trigonal YAlBN₃ [P3m1] / PBE / hole effective mass (harmonic mean over directions): 1.148 m₀
orthorhombic TaIrCoNi [Pmmm] / PBEsol / V/N: 13 Å3/atom
tetragonal PbTiO₃ (PTO) [P4/mbm] / PBE / relative energy vs. the Pm3̄m polymorph: 0.00 meV per atom
cubic Li₂MgIn [Fm3̄m] / PET-MAD-S 1.6 (machine-learned potential) / V/N: 19 Å3/atom